DFT results

PBE0 predicts that Al4AsSb3 (P3m1) (+1.5% axial strain in the [0001] direction) has a calculated Eg (direct) of 1.568 eV. AM05 predicts that BaSnZnSb2 (barium tin zinc antimonide) (Cmc2_1) (at 2 GPa) has a density of electronic states g(E) within roughly 0.2 eV on either side of the Fermi level of 0.128 states/eV per atom. PBEsol predicts that SrYPt2Zn2 intermetallic (P-3m1) has a mean atomic volume of 21.1 Å^3/atom. HSE06 gives La2Rh2Au (P2/m) a mean atomic volume of 23.2 Å^3/atom. PET-OMat-S (machine-learned potential) predicts that TiTa4Mo intermetallic (C2/m) (-0.75% axial strain in the [100] direction) has a mean atomic volume of 17.6 Å^3/atom. MACE-MPA-0 (machine-learned potential) gives Ti4TaMo3Al2 (P4mm) a formation enthalpy of -0.25 eV atom⁻¹. rVV10 gives Ge2S3 (R-3m) a mean atomic volume of 20.2 Å^3/atom. r2SCAN predicts that CaAgIn2 intermetallic (R3m) has a mean atomic volume of 26.4 Å^3/atom. r2SCAN+SOC gives TaMoInC (tantalum molybdenum indium carbide) (P-6m2) a mean atomic volume of 15.1 Å^3/atom. MACE-MPA-0+D3(BJ) (machine-learned potential) predicts that Sr3SiO5 (P-43m) has a bulk modulus of 83 GPa. PBEsol+DMFT predicts that NiSc2S4 (nickel scandium sulfide) (C2/m) (remark: not the ground state) has a calculated energy band gap of 2.27 eV. DSH predicts that HfSn2S6 (hafnium tin sulfide) (P-3m1) has a calculated energy band gap of 2.32 eV. r2SCAN gives Be2Zn4S5Se (P3m1) a directionally averaged hole effective mass (harmonic mean) of 0.451 m0. r2SCAN gives K3La3S3TeSe2 (Cm) (remark: doubtful) a me* of 0.69 m0. HSE06+BSE predicts that A-type La2O3 (-1.5% axial strain in the [11-20] direction) (remark: doubtful) has a lowest direct exciton binding energy of 0.492 eV and a refractive index at 589 nm including excitonic effects of 2.195. Experimentally, unstrained La2O3 (P-3m1) has a refractive index of 2. r2SCAN gives CaSnSe3 (calcium tin selenide) (Pnma) a theoretical density of 5.060 g cm⁻³, a nearest-neighbor distance averaged over all atoms of 2.744 Å, an a-axis lattice constant of 7.405 Å, a lattice parameter b of 10.06 Å, a lattice parameter c of 6.969 Å and a mean first-shell distance ⟨R⟩ for the Se site of 2.771 Å.